Simulation summary

single Mn atom adsorbed on Fe(100)
functional: RPBE
remark: functionals disagree on its spin
distance to the nearest Fe atom (at the easiest hop's saddle): 2.27 Å
height above the clean surface's outermost atom (at the easiest hop's saddle): 1.23 Å
Bader charge (at the easiest hop's saddle): 0.25 e
magnitude of its Hirshfeld spin moment (at the easiest hop's saddle): 4.06 μB